First-principles data

| Formula | Space group | Case | Method | Remark | Result |
|---|---|---|---|---|---|
| Al4CoRu3 | No. 123 | Ni replacing Co, 1 in 4 | r²SCAN-L | - | density of states within about 0.4 eV of the Fermi energy 0.679 states/eV per atom |
| Co3CsO6 | No. 12 | (010) surface, 8.4 Å film | r2SCAN | - | γ_surf 1.03 J/m² |
| Ni4Pt5 | No. 12 | - | PBEsol+DMFT | - | largest local d moment surviving at long times in the paramagnet 0.369 Bohr magnetons; maximum instantaneous local moment of a d shell 1.063 Bohr magnetons; quasiparticle mass renormalization 1.627 |
| GaAgSc | - | (100) surface slab, about 9 Å thick ({11-20} on the underlying hexagonal axes) | BEEF-vdW | - | density of states within about 0.2 eV of the Fermi energy 0.749 states/eV per atom |
| V2CS2 | No. 164 | two-dimensional crystal, 2 layers | rVV10 | - | work function 5.69 eV |
| CoAl5 | I4/mcm | neutral Al-on-Co antisite, 24-atom cell | OFR2 | - | density of states within about 0.4 eV of the Fermi energy 0.346 states/eV per atom |
| Cs2MnSe2 | Ibam | - | TASK | not the ground state | maximum local spin moment 4.510 Bohr magnetons |
| PtTa | No. 63 | - | PBEsol | - | E_f -0.55 eV/atom |
| La4PtSeTe2 | Imma | - | r²SCAN+SOC | doubtful: it includes the strain energy of another functional's geometry | E_f -1.77 eV/atom |
| In3GaN2As2 | Cm | (010) surface, 3.8 Å film | HSE06 | - | VBM depth below vacuum 5.83 eV |
| AuW | No. 221 | (110) surface, 18.1 Å film | PBEsol | - | γ_surf -0.25 J/m² |
| WNbTa2C3 | No. 160 | - | PET-MAD-S 1.6 (machine-learned potential) | - | cell volume per atom 12.0 Å^3/atom |
| Mg4La2PtPd | Amm2 | (010) surface, 6.4 Å film | r2SCAN | - | theoretical energy gap 0.00 eV |
| GaNaGeS4 | No. 82 | - | r²SCAN+rVV10 | - | theoretical max. energy gap near EF 3.254 eV; theoretical occupied-unoccupied gap 3.254 eV |
| Sr2Rh3PdGe4 | P-4m2 | neutral Rh vacancy (5-fold site), 30-atom cell | BEEF-vdW | - | density of states within about 0.4 eV of the Fermi energy 0.603 states/eV per atom |
| lanthanum lutetium oxide | No. 194 | (11-20) surface, 5.7 Å film | HSE06 | - | EA 1.36 eV |
| ZnAgCuPt6 | No. 42 | - | v2-sregTM | - | density of states within about 0.4 eV of the Fermi energy 0.860 states/eV per atom |
| Au2AgCsSe2 | No. 12 | - | r2SCAN | - | lattice parameter a 10.17 angstrom; b 6.498 angstrom; c-axis lattice parameter 5.875 angstrom |
| CuRuYLa | No. 216 | (110) surface, 4.9 Å film | HSEsol+SOC | - | density of states within about 0.2 eV of the Fermi energy 0.527 states/eV per atom |
| Sc2BaO4 | No. 141 | Pb replacing Sc, 1 in 8 | PBEsol | doubtful | total spin moment per cell 0.489 Bohr magnetons; maximum local spin moment 0.080 Bohr magnetons |
| IrPTe | P213 | neutral Ir vacancy, 24-atom cell, from the pure elements | r2SCAN | - | E_f 4.47 eV |
| ReLiO3 | No. 161 | (11-20) surface, 5.1 Å film | PET-OMat-S (machine-learned potential) | - | γ_surf 1.02 J/m² |
| AgAuHf | No. 123 | (110) surface, 9.9 Å film | SOGGA | doubtful: it includes the strain energy of another functional's geometry | γ_surf 1.49 J/m² |
| SnZrHf | No. 62 | - | MACE-MPA-0 (machine-learned potential) | without LO-TO splitting | maximum zone-center phonon frequency (no LO-TO splitting) 157 cm^-1 |